Calculated properties

Q: What does HSE06 on r²SCAN geometries give for an O atom (bonded to 1 In, 1 Ga and 2 Zn at 1.90 to 2.15 Å) in a-InGaZnO (In:Ga:Zn = 2:3:1) (defect-free, quenched sample 2) (remark: such values missed their lab check; a learned potential made the glass)?
A: The ¹⁷O quadrupole coupling C_Q (eQV_zz/h) is 2.97 MHz.

Task: estimate the LAK on r²SCAN geometries result for an O atom (bonded to 1 In and 3 Zn; 2.47 Å from the defect) at interstitial H (charge +1; as a hydroxyl; nearest metals Zn at 2.4 Å, Zn at 2.5 Å, Zn at 2.5 Å, Zn at 2.6 Å and Zn at 2.7 Å) in amorphous In-Zn-O with In:Zn = 1:5 (remark: such values missed their lab check; a learned potential made the glass; includes a lasting rearrangement of the glass).
Answer: ¹⁷O quadrupole coupling C_Q (eQV_zz/h) 1.32 MHz

Q: What does r2SCAN give for an O atom (bonded to 3 In; 3.89 Å from the defect) at interstitial H (charge -1; as a hydroxyl; nearest metals Ga at 2.4 Å, In at 2.5 Å, Zn at 2.7 Å, In at 2.9 Å and In at 3.0 Å) in reduced-density amorphous InGaZnO₄ (ρ = 4.75 g cm⁻³) (remark: such values missed their lab check; a learned potential made the glass; metals trap two of the electrons, and in HSE06 such forms are almost never as stable as charge +1)?
A: The ¹⁷O quadrupole coupling C_Q (eQV_zz/h) is 4.40 MHz and the ηQ is 0.50.

Q: What does r2SCAN give for an O atom (bonded to 1 In and 2 Ga; 2.68 Å from the defect) at interstitial H (charge +1; as a hydroxyl; nearest metals Zn at 2.4 Å, In at 2.6 Å, In at 2.6 Å, Ga at 2.9 Å and Ga at 3.0 Å) in a-InGaZnO (In:Ga:Zn = 1:2:1) (remark: such values missed their lab check; a learned potential made the glass)?
A: The ¹⁷O quadrupole coupling C_Q (eQV_zz/h) is 5.50 MHz and the ηQ is 0.39.

Task: estimate the r2SCAN result for an O atom (bonded to 1 In and 3 Zn at 1.95 to 2.19 Å) in amorphous In-Zn-O with In:Zn = 1:3 (defect-free, quenched sample 1) (remark: such values missed their lab check; a learned potential made the glass).
Answer: ¹⁷O quadrupole coupling C_Q (eQV_zz/h) 3.14 MHz and ηQ 0.47

Task: estimate the r2SCAN result for an O atom (bonded to 3 In; 3.30 Å from the defect) at an O vacancy holding two H (charge 0; as two H on metals; the missing O was bonded to 3 In and 1 Zn; nearest metals In at 2.1 Å, In at 2.2 Å, Zn at 2.3 Å, In at 3.1 Å and In at 3.2 Å) in a-InGaZnO (In:Ga:Zn = 10:1:1) (remark: such values missed their lab check; a learned potential made the glass).
Answer: ¹⁷O quadrupole coupling C_Q (eQV_zz/h) -2.89 MHz and ηQ 0.32

Q: What does LAK on r²SCAN geometries give for an O atom (bonded to 2 Ga and 1 Zn at 1.81 to 2.00 Å) in a-InGaZnO (In:Ga:Zn = 1:4:1) (defect-free, quenched sample 2) (remark: such values missed their lab check; a learned potential made the glass)?
A: The ¹⁷O quadrupole coupling C_Q (eQV_zz/h) is 4.46 MHz.

Q: What does HSE06 on r²SCAN geometries give for an O atom (bonded to 1 Ga and 4 Zn; 3.41 Å from the defect) at an O vacancy holding two H (charge 0; as two H on metals; the missing O was bonded to 1 Ga and 3 Zn; nearest metals Ga at 1.9 Å, Zn at 2.0 Å, Zn at 2.0 Å, Zn at 2.3 Å and Ga at 3.4 Å) in a-InGaZnO (In:Ga:Zn = 1:3:6) (remark: such values missed their lab check; a learned potential made the glass)?
A: The ¹⁷O quadrupole coupling C_Q (eQV_zz/h) is -1.99 MHz.